Calculated properties

Compound; Symmetry; Case; Theory; Remark; Result; experiment
LiAgCl2; Pmmn; -; r2SCAN meta-GGA; -; "direction-averaged optical dielectric constant 3.656; direction-averaged n(0) 1.912"; -
Li2SiO3 (lithium metasilicate); Cmc21; -; r2SCAN meta-GGA; doubtful: it includes the strain energy of another functional's geometry; formation energy -2.76 eV per atom; formation enthalpy = -1648.1 kJ/mol (298 K)
Cu2ZnSnS4; I-4; Sb substituting for Zn, under -1.6% of biaxial strain in the (001) plane, 1 in 4; DFT (PBEsol); -; "unit-cell parameter a 5.297 Å; unit-cell edge length c 11.23 Å; average distance from the dopant site to its 4 nearest neighbors 2.632 Å; volume change per atom 2.240 %"; -
SnGeSi14; Cm; V_Si^{×} defect (site 5 of 10), 32-atom cell, from the pure elements; r2SCAN meta-GGA; doubtful: it includes the strain energy of another functional's geometry; defect formation enthalpy ΔHf 2.24 eV; -
(110) tetragonal silicon disulfide surface; -; 6.0 Å film; DFT (PBEsol); doubtful: it includes the strain energy of another functional's geometry; surface formation energy 0.67 J/m²; -
Mg5ZnO6; Cm; V_Mg^{×} defect (site 4 of 5), 36-atom cell; r2SCAN meta-GGA; -; "net magnetic moment of the simulation cell (spin only) 2 μB; highest spin magnetic moment among all atomic sites 0.202 μB"; -
Fe2Ni; P-3m1; (0001) surface, 9.8 Å film; DFT (PBE); -; surface formation energy 2.18 J/m²; -
B6C3SeS2; -; Sb_S defect in a sheet, 1 in 6; DFT (PBE); doubtful; E_vac − EF 4.05 eV; -
Sn3S2Se3Te; -; sheet; DFT (PBE); -; ionization energy 5.37 eV; -
spinel Y2CdSe4; -; -; r2SCAN meta-GGA; -; hole effective mass (harmonic mean over directions) 0.420 m0; -
zinc blende indium antimonide; F-43m; Ga_In defect, 1 in 16; PBE+D3(BJ); doubtful: it includes the strain energy of another functional's geometry; ΔE_sub -0.07 eV; -
(100) FeB-type titanium monosilicide surface; -; 13.1 Å film; DFT (PBE); -; E_vac − EF 2.95 eV; -
diaspore (HAlO2); Pnma; (110)-oriented surface, 4.1 Å film; DFT (PBEsol); doubtful: it includes the strain energy of another functional's geometry; surface formation energy 1.35 J/m²; HAlO2 (boehmite, Cmcm): mean surface energy = 0.5 J/m² (surface enthalpy)
BiSbAs2O10; P-1; V_O^{×} defect (site 3 of 5), 28-atom cell, from the pure elements; SCAN; doubtful: it includes the strain energy of another functional's geometry; defect formation enthalpy ΔHf 0.71 eV; -
rhombohedral molybdenum disulphide; -; freestanding sheet, 1 layer; DFT (PBE); -; electron affinity χ 4.16 eV; MoS2 (P63/mmc): electron affinity = 4 eV
Co4SiGe; Pmc21; -; DFT (PBE); -; "electronic DOS in a window of about ±0.4 eV centered on the Fermi energy 0.985 states/eV per atom; spin polarisation of the electronic states near the Fermi level -9.70 %; highest spin magnetic moment among all atomic sites 0.471 μB"; -
(001) C54 titanium disilicide surface; Fddd; 4.3 Å film; DFT (PBE); -; electronic DOS in a window of about ±0.2 eV centered on the Fermi energy 0.776 states/eV per atom; -
Hf2ZrSeS5; -; sheet; DFT (PBEsol); -; electron affinity χ 5.22 eV; -
W4S3O5; Cm; -; PBE+D3(BJ); -; mean interlayer distance 5.838 Å; -
(110) HfTi2N3 surface; I4/mmm; 8.7 Å film; MACE-MPA-0 (machine-learned potential); -; surface formation energy 1.31 J/m²; -
TiSi2-type RuAl2; -; V_Al^{×} defect, 24-atom cell, Al-rich; DFT-LDA; doubtful: it includes the strain energy of another functional's geometry; defect formation enthalpy ΔHf 3.68 eV; -
CrPtSe4; P-3m1; Br_Se defect (next to 3 Cr), 1 in 16; SevenNet-l3i5 (machine-learned potential); doubtful: it includes the strain energy of another functional's geometry; ΔE_sub -0.51 eV; -
SnTe5; -; sheet; DFT (PBE); -; electronic DOS in a window of about ±0.4 eV centered on the Fermi energy 0.407 states/eV per atom; -
(0001) ilmenite-type magnesium metastannate surface; R-3; 18.6 Å film; DFT-LDA; -; ionization energy 6.30 eV; -
GaBO2S; Ima2; (010) surface, 9.0 Å film; DFT (PBEsol); -; theoretical smallest direct gap 1.269 eV; -
InGaAsN; Pmc21; -; PET-MAD-S 1.6 (machine-learned potential); -; formation energy -0.27 eV per atom; -
(100) beta-NaFeO2-type zinc germanium nitride surface; -; 8.3 Å film; DFT (PBE); -; ionization energy 5.53 eV; -
TaNbO5; Pmm2; Nb_Ta^{×} defect, 28-atom cell, from the pure elements; DFT (PBE); -; defect formation enthalpy ΔHf 0.52 eV; -
alpha-zinc chloride; -; -; PBE+D3; doubtful: it includes the strain energy of another functional's geometry; formation energy -1.21 eV per atom; formation enthalpy = -415.3 kJ/mol (α, 298 K)
Cd2Hg2S3Se; Pmm2; -; PET-MAD-S 1.6 (machine-learned potential); -; formation energy -0.52 eV per atom; -
Mg2Si2As3P; C2; -; DFT (PBEsol); -; "isotropic aggregate VP 5.573 km/s; speed of sound (shear waves, polycrystal) 2.915 km/s; Debye temperature ΘD from the average sound velocity 343.3 K"; -
PbSnSSe; Pmm2; Cl_Se defect, 1 in 8; PET-OMat-S (machine-learned potential); -; ΔE_sub -0.54 eV; -